TlCaI3 in Pnma; PBE0; Eg (PBE0): 4.25 eV
monoclinic Cs₂Rb₃Sc₅O₁₀ in C2/m; PBE0; Eg (PBE0): 5.02 eV